DFT results

Formula	Space group	Case	Method	Remark	Result
quartz (O2Si)	P3_221, #154	S at the O position adjacent to an interstitial H atom, charge +1, C1 symmetry, local vibrational mode: the 2nd highest of 2, a bend or wag of H across its bond to S, in a phonon gap	r2SCAN	may lie within the host's longitudinal optical band	kinetic energy distribution (KED) fraction for the H atom in the defect 0.76; mode kinetic energy fraction on S at 1.36 Å from the defect's H 0.03; vibration angle of the defect's H atom with respect to the c-axis 52 degrees
B2 TlY	-	at the r2SCAN equilibrium geometry	HSE06 + Boltzmann transport with a constant relaxation time	the same calculation in r2SCAN missed its lab check on Hall coefficients for a constant mean free path	ordinary RH (295 K, B → 0) -6.96 ×10⁻¹⁰ m³/C
amorphous In-Ga-Zn-O (In:Ga:Zn = 5:1:3)	-	O atom (bonded to 3 In and 1 Zn; 3.68 Å from the defect) at an O vacancy holding two H (charge +2; as one H on metal and a hydroxyl; the missing O was bonded to 3 In and 1 Ga; nearest metals Ga at 1.8 Å, In at 2.3 Å, In at 2.3 Å, In at 2.3 Å and In at 3.5 Å)	LAK on r2SCAN geometries	such values missed their lab check; a learned potential made the glass	NQCC C_Q for ¹⁷O 3.24 MHz
aqueous reaction Si(OCH3)3(CH=CH2) + H2O → Si(OH)(OCH3)2(CH=CH2) + CH3OH	-	un-ionized molecules at 1 M in pure water, without explicit solvation	PBE0-D3(BJ)/SMD//B3LYP-D4	checked against only a few measurements	free-energy change ΔG from reactants to products at 25 °C -9.4 kJ mol⁻¹
substitutional nitrogen impurity (N_O) in an amorphous oxide of Ga and Zn in the atomic ratio 1:2	-	charge -1, as a nitride ion, with N bonded to Zn at 1.87 Å, Zn at 1.87 Å, Zn at 1.88 Å, Zn at 1.94 Å	r2SCAN	a learned potential made the glass	highest harmonic vibrational frequency of the defect atoms (host fixed) 752 1/cm; Bader partial charge on that nitrogen -1.51 e
4H-CSi	-	N at the C position adjacent to O at the C position, 4H polytype, charge 0, spin 1/2, on the hexagonal site of C and the quasi-cubic site of C, about Cs symmetry, nucleus: N with 3 Si at 1.78 to 1.79 Å, part of the defect, 2.73 Å from the atom with the most spin	r2SCAN on HSE06 geometries	this charge is never the stable one; in a test radical the isotropic part was over 25% off the all-electron value	isotropic hyperfine parameter A_iso of ¹⁴N 36.5 MHz; ¹⁴N dipolar HFCC A_dip (A∥ = A_iso + 2A_dip) 2.84 MHz
bare Ir(111)	-	surface Ir atom (bonded to 9 Ir, and to Cl of the adsorbate; level with the adsorbate-free surface's top heavy atom; one of 6 alike) beside the adsorbed product of the step TiCl3* → TiCl2* + Cl* (earlier: TiCl4 dissociates at its bond to Cl), coverage 0.98 per nm²	r2SCAN on r2SCAN+rVV10 geometries	the product may have lower forms	atoms-in-molecules (AIM) charge on Ir in the ground state 0.06 e; Bader charge on core-ionised Ir, counting the hole's positive charge -0.10 e; initial-state ΔBE(Ir 4f7/2) range across like atoms (max − min) 0.12 eV
GaInO4Zn	P2/m, #10	Li at the Zn position adjacent to Si at the Ga position, Ga and Zn ordered in rows, charge +1, spin 1/2, about C1 symmetry, nucleus: Si with 4 O at 1.64 to 1.68 Å, part of the defect, 5.08 Å from the atom with the most spin	PBEsol on HSE06 geometries	-	Voronoi spin population of the atom 0.000 electrons